When Fe4MnSi7 (I4/mmm) (intermediate pair configuration) is calculated with PET-OMat-S (machine-learned potential), the pair interaction energy E_int (negative values indicate attraction) is 0.633 eV.
When As14Au2Te19 (P1) (intermediate pair configuration) is calculated with MS1 (remark: doubtful: it includes the strain energy of another functional's geometry), the pair interaction energy E_int (negative values indicate attraction) is -0.784 eV.
We ran HSE06 on Sr3Ca15Bi2Te16 (P1) (far pair) (remark: doubtful: it includes the strain energy of another functional's geometry) and found that its pair interaction energy E_int (negative values indicate attraction) is -0.604 eV.
We ran HSE12s on BaNb6O9Zn (I212121) (dopants on mutually distant sites) (remark: doubtful: it includes the strain energy of another functional's geometry) and found that its pair interaction energy E_int (negative values indicate attraction) is 0.279 eV.
When Mg4MnNi7 (Cmm2) (close pair) is calculated with HISS (remark: doubtful: it includes the strain energy of another functional's geometry), the pair interaction energy E_int (negative values indicate attraction) is 4.092 eV.
When AsCd4Hg2Mg2Te7 (P1) (intermediate pair configuration) is calculated with r²SCAN+D3(BJ)-ATM+SOC (remark: doubtful: it includes the strain energy of another functional's geometry), the pair interaction energy E_int (negative values indicate attraction) is 0.052 eV.
We ran HSE06 on Mg6NO14W3 (Cm) (near configuration) (remark: doubtful: two programs disagree under PBEsol) and found that its pair interaction energy E_int (negative values indicate attraction) is -2.617 eV.
When Mo2Si16W9 (C2) (intermediate pair configuration) is calculated with WC (remark: doubtful: it includes the strain energy of another functional's geometry), the pair interaction energy E_int (negative values indicate attraction) is -1.233 eV.
We ran CHGNet 0.3.0 (machine-learned potential) on Al5B20C2N23 (P1) (intermediate pair configuration) and found that its pair interaction energy E_int (negative values indicate attraction) is -0.370 eV.
We ran SevenNet-0 (machine-learned potential) on AgBaNb6O9 (I212121) (dopants on mutually distant sites) and found that its pair interaction energy E_int (negative values indicate attraction) is 0.189 eV.
We ran PET-MAD-S 1.6 (machine-learned potential) on Al2CdIn5Sb8 (I-4) (dopants on mutually distant sites) and found that its pair interaction energy E_int (negative values indicate attraction) is 0.116 eV.
When BrCa5Cl9H5 (P1) (dopants on mutually distant sites) is calculated with PBEsol, the pair interaction energy E_int (negative values indicate attraction) is -0.002 eV.
When Al7As2P6Si (Imm2) (intermediate pair configuration) is calculated with LAK (remark: doubtful: it includes the strain energy of another functional's geometry), the pair interaction energy E_int (negative values indicate attraction) is -0.030 eV.
When CoFe5Ni2 (P2/m) (dopants on mutually distant sites) is calculated with EAM (force field), the pair interaction energy E_int (negative values indicate attraction) is -0.007 eV.
We ran LDA on C6NaSc7 (P1) (near configuration) (remark: doubtful: it includes the strain energy of another functional's geometry) and found that its pair interaction energy E_int (negative values indicate attraction) is 0.343 eV.
When Mg2Nb16C9 (C2/m) (close pair) is calculated with PET-MAD-S 1.6 (machine-learned potential), the pair interaction energy E_int (negative values indicate attraction) is 0.132 eV.
When Al10Ga13N25Pb2 (P1) (near configuration) is calculated with r2SCAN, the pair interaction energy E_int (negative values indicate attraction) is -0.326 eV.
We ran r²SCAN+rVV10 on La6Pd12PtZn4 (Amm2) (near configuration) (remark: doubtful: it includes the strain energy of another functional's geometry) and found that its pair interaction energy E_int (negative values indicate attraction) is 0.599 eV.
When O7PSn2Sr4 (Cm) (near configuration) is calculated with r2SCAN, the pair interaction energy E_int (negative values indicate attraction) is -4.116 eV.
When Pt5SSe7Te2 (P1) (intermediate pair configuration) is calculated with PET-MAD-S 1.6 (machine-learned potential) (remark: doubtful: it includes the strain energy of another functional's geometry), the pair interaction energy E_int (negative values indicate attraction) is 0.043 eV.
We ran optPBE-vdW on La6Sc3Pd2Ir10Sb9 (P2) (far pair) (remark: doubtful: it includes the strain energy of another functional's geometry) and found that its pair interaction energy E_int (negative values indicate attraction) is 0.273 eV.
We ran PET-OMat-S (machine-learned potential) on Cd4GeP7Sr6 (P1) (intermediate pair configuration) and found that its pair interaction energy E_int (negative values indicate attraction) is 0.310 eV.
We ran GAM on Ni8PtSi3 (P-1) (intermediate pair configuration) (remark: doubtful: it includes the strain energy of another functional's geometry) and found that its pair interaction energy E_int (negative values indicate attraction) is -0.079 eV.
We ran PET-OMat-S (machine-learned potential) on Fe25Ir2 (Immm) (near configuration) and found that its pair interaction energy E_int (negative values indicate attraction) is 0.116 eV.
We ran r²SCAN+rVV10 on Na3Ag3Mn3Te5S (Cm) (close pair) (remark: not the ground state; doubtful: it includes the strain energy of another functional's geometry) and found that its pair interaction energy E_int (negative values indicate attraction) is -0.292 eV.
We ran rMS-RPBEl on Ta6VMo5C2N6 (Cm) (far pair) (remark: doubtful: it includes the strain energy of another functional's geometry) and found that its pair interaction energy E_int (negative values indicate attraction) is 0.077 eV.
When Al3C9Ta11Ti (Cm) (intermediate pair configuration) is calculated with r2SCAN (remark: doubtful: the reference from which the result counts may be unsound), the pair interaction energy E_int (negative values indicate attraction) is 0.283 eV.
When BiS7Ta4 (Cm) (intermediate pair configuration) is calculated with r2SCAN (remark: doubtful: it includes the strain energy of another functional's geometry), the pair interaction energy E_int (negative values indicate attraction) is 0.107 eV.
We ran PET-OMAD-S (machine-learned potential) on In2Al6SnSb7 (Imm2) (far pair) (remark: doubtful: the cells may differ in a second way, such as a distortion that only some of them made, so their differences needn't come from the stated change) and found that its pair interaction energy E_int (negative values indicate attraction) is -0.100 eV.
When Bi2FO9Rb2Sr4 (P1) (near configuration) is calculated with PBEsol (remark: doubtful: the cells may differ in a second way, such as a distortion that only some of them made, so their differences needn't come from the stated change), the pair interaction energy E_int (negative values indicate attraction) is -1.828 eV.
When Na3Sr3La3O2F16 (P1) (far pair) is calculated with HISS (remark: doubtful: it includes the strain energy of another functional's geometry), the pair interaction energy E_int (negative values indicate attraction) is -0.022 eV.
We ran MACE-MPA-0 (machine-learned potential) on Br2Cl9Ru4Se (Cm) (near configuration) (remark: doubtful: it includes the strain energy of another functional's geometry) and found that its pair interaction energy E_int (negative values indicate attraction) is -0.101 eV.